Compound  System  Method  Remark  Result
a-InGaZnO4 obtained at a quenching rate of 270 K ps⁻¹  O atom (bonded to 2 In and 2 Zn; 2.85 Å from the defect) at an O vacancy (charge +2; the missing O was bonded to 1 In, 1 Ga and 2 Zn; nearest metals In at 2.2 Å, Ga at 2.4 Å, Zn at 2.4 Å, Zn at 2.5 Å and In at 3.6 Å)  r2SCAN  such values missed their lab check; a learned potential made the glass  C_Q (e²qQ/h) of ¹⁷O -2.00 MHz; η (EFG) 0.52
dehydrated a-SiO2 (strained, exposed Si sites, 1.4 free OH nm⁻²)  C atom (bonded to 2 H and 2 C; one of 2 alike) of intact adsorbed butanal, coverage 0.69 per nm²  r2SCAN on r2SCAN+rVV10 geometries  one small patch, and a learned potential made the glass; the surface is metastable, as it has a lower form; at best metastable, as a reacted form is lower  ground-state Bader charge of C 0.04 e; Q_Bader of C (final state, incl. core-hole charge) -1.12 e; screening electrons gained by the adsorbate with the core hole (Bader count, which overstates charge transfer) 0.12